First-principles data

formula  space group  theory  result  expt.
Li<sub>2</sub>TeO<sub>4</sub>  P2/c, No. 13  r²SCAN  theoretical density 4.53 g/cm3; atomization energy per atom 4.07 eV per atom  Li2TeO4 (tetragonal, distorted inverse spinel, P4122): density = 4.48 g/cm³ (measured density)
Ac<sub>2</sub>PdAs<sub>2</sub>  R3m, No. 160  r²SCAN  theoretical density 8.49 g/cm3; signed distance to the hull of all other phases (positive above) 20 meV/atom; atomization energy per atom 4.89 eV per atom; Fermi-level density of states 0.11 per eV per atom  -